N on B's site next to a vacancy of B in h-BN (space group P63/mmc) (at the measured lattice, charge 0, spin 1/2, about Cs symmetry, nucleus: B with 3 N at 1.39 to 1.47 Å, 1.39 Å from the atom with the most spin) was studied in r²SCAN on HSE06 geometries (remark: in a test radical the isotropic part was over 25% off the all-electron value), where its isotropic ¹¹B hyperfine coupling constant equals -12.9 MHz and its b(¹¹B) (A∥ = a + 2b) equals 3.60 MHz.